{"formula": "MnTiTaO6", "sg": "P42nm", "xc": "r²SCAN+U", "average volume per atom [Å3/atom]": 11}
{"formula": "ZnTi₃", "sg": "I4/mmm", "xc": "r2SCAN", "average volume per atom [Å3/atom]": 16}